crystal, symmetry, case, method, remark, result
HfC, Fm-3m, interstitial Cr, PBEsol on r2SCAN geometries, not checked against measurements, solution energy of Cr relative to bulk Cr 7.02 eV
VN, P-6m2, interstitial Ir, r2SCAN meta-GGA, not checked against measurements; it pushes an atom of N off its site, solution energy of Ir relative to bulk Ir 13.53 eV
IrSi, Pnma, gold-on-silicon substitution (Au_Si), PBEsol on r2SCAN geometries, not checked against measurements, dissolution energy of Au with elemental bulk Au and Si as reference states 3.32 eV
Ag, Fm-3m, Cd on Ag's site, optB86b-vdW on r2SCAN geometries, not checked against measurements, solution energy of Cd relative to bulk Cd -0.25 eV
V2N, P-31m, silver-on-vanadium substitution (Ag_V), PBEsol on r2SCAN geometries, not checked against measurements, dissolution energy of Ag with elemental bulk Ag and V as reference states 4.31 eV
Nb, Im-3m, substitutional sodium dopant (Na_Nb), RPBE on r2SCAN geometries, not checked against measurements, solution energy of Na relative to bulk Na 2.95 eV
an extra Mo atom in amorphous TeO2, -, "charge +6, Fermi level at mid-gap, mean over cells' lowest sites", PBEsol on r2SCAN geometries, not checked against measurements; a learned potential made the glass, solution energy referenced to bulk Mo -0.58 eV; E_sol vs. isolated Mo atom -7.70 eV
interstitially incorporated Rh in amorphous Zr2Al2O7, -, "total charge +1, E_F halfway between the band edges, sample mean over cells with the metal at each cell's lowest-energy site", r2SCAN meta-GGA, not checked against measurements; a learned potential made the glass, solution energy referenced to bulk Rh 2.05 eV; E_sol vs. isolated Rh atom -3.36 eV
ScAl, Pm-3m, "B at a vacancy trap on the Al sublattice, B coordinated by 8 Sc and 6 Al, vacancy formation energy included, B referenced to α-rhombohedral boron and removed Al to elemental Al", RPBE on rescaled r2SCAN geometries, not checked against measurements, energy of solution ΔE_sol (ZPE not included) 1.69 eV
HfB2, P6/mmm, "osmium-on-boron substitution (Os_B), chemical potentials bounded by the elemental phases or spontaneous vacancy formation, competing compounds not considered", optB86b-vdW on r2SCAN geometries, not checked against measurements; may not be converged with the cell's size, heat of solution of bulk osmium at the Hf-rich limit 5.34 eV; heat of solution of bulk osmium at the B-rich limit 6.90 eV
Ti, P63/mmc, "chlorine interstitial defect (Cl_i), lowest-energy site, Cl coordinated by 6 Ti, Cl from HCl with H2 released", r2SCAN meta-GGA, not checked against measurements, energy of solution ΔE_sol (ZPE not included) 0.30 eV; E_sol (with ZPE) 0.32 eV
Ta2AlC, P63/mmc, "N at a vacancy trap on the C sublattice, relative to the defect-free crystal, N adjacent to 6 Ta, NH3 as N source and H2 as by-product, pure C as reservoir for the removed C", r2SCAN+rVV10 on rescaled r2SCAN geometries, not checked against measurements, energy of solution ΔE_sol (ZPE not included) 0.46 eV; energy of dissolution (r2SCAN ZPVE included) 0.04 eV